DFT results

Task: estimate the r²SCAN+rVV10 result for SiH2I2 adsorbed on bare In0.5Ga0.5As(110) (coverage 0.69 per nm², intact) (remark: the alloy is an ordered stand-in; at best metastable, as a reacted form is lower in r2SCAN+rVV10).
Answer: total Bader charge summed over the adsorbate atoms, net of nuclear charge 0.07 e and adsorption-induced vacuum level shift -0.56 eV

Q: What does r²SCAN on r²SCAN+rVV10 geometries give for an unsupported (001) nanosheet comprising 6 cationic layers of t-HfO₂ (P42/nmc) (indices based on a 3.6 × 3.6 × 5.2 Å unit cell, Cl substituted for 1 O per 25 Å² on each face, 2 Cl per O removed) (remark: not checked against measurements; the bare film is only metastable; it may have no barrier to the lower form; only metastable)?
A: The total-energy change per oxygen atom of the bare film replaced by 2 Cl, with uptake of HCl and release of H₂O (exothermic if negative) is -0.038 eV.

Task: estimate the LDA result for a rutile TiO₂ supercell (16 formula units) with 1 Dy substituting for Ti and 1 F for O (most stable ordering identified (Cm), optimized at zero stress, undistorted rutile axes labeled so that a ≤ b) (remark: not checked against measurements; the rutile cell can't hold a distortion that may lower it; undoped rutile TiO2 comes out much too soft; includes local shifts around the defects).
Answer: average polar displacement of Ti along a 0.017 Å, average b-axis polar displacement of titanium atoms 0.027 Å and average c-axis polar displacement of titanium atoms 0.000 Å

Q: What does HSE06 on r²SCAN+rVV10 geometries give for zb-AlN:Ca,Ge with Ca on 4.17% and Ge on 4.17% of cation sites (zero stress, one Al₄₄Ca₂Ge₂N₄₈ special quasirandom structure (SQS)) (remark: not checked against measurements)?
A: The E_VBM − E_VBM(wurtzite), aligned at the anions is 0.59 eV and the CBM offset from the wurtzite phase with alignment at the anions is -0.88 eV.